Simulation summary

r2SCAN+rVV10 predicts that the band of the Si-O stretch of OH bonded to Si (mixed with the bend of OH bonded to Si; motion of the slab's own bonds; the higher in wavenumber of 2 such; 4 modes per cell) on α-cristobalite SiO2(101) surface with 4.9 single silanol groups per nm² (lateral cell size 1.6 nm²) (remark: such values missed their lab check in r2SCAN+rVV10) has a harmonic wavenumber (intensity-weighted mean) of 953 cm-1.

PBEsol at r2SCAN's lattice gives S on O's site next to Sn on Hf's site in monoclinic HfO2 (P21/c) (charge +4, at a 3-fold site of O, C1 symmetry, local vibrational mode: the 2nd highest of 2, mainly a stretch of O-S) (remark: its lab check passed, but had no case like this) a harmonic wavenumber of 852 cm-1.

rev-vdW-DF2 gives the band of the rock of NH2 bonded to Si (4 modes per cell) at the reacting site before the step Ru(chd)(CO)3 → Ru(chd)(CO)2* + CO (chd = 1,3-cyclohexadiene) on β-Si3N4(0001) with 6.0 NH2 and 6.0 NH per nm² (1.5 nm² cell) (remark: such values missed their lab check in r2SCAN+rVV10; less sure, as it couples to atoms that were held) a harmonic wavenumber (intensity-weighted mean) of 869 cm-1.